DFT results

formula	system	functional	remark	core-level C 1s binding-energy shift (relative to C bonded to 2 C and F in gaseous C4F6) [eV]
hydroxylated monoclinic HfO2(-111) surface (2.3 terminal OH/nm², 2.3 bridging OH/nm²)	C atom (bonded to 2 C and F) of intact adsorbed hexafluorobutadiene, 0.76 nm⁻² coverage	PBEsol ΔSCF on r2SCAN+rVV10 geometries	not checked against measurements; a bond of the surface opens	-1.91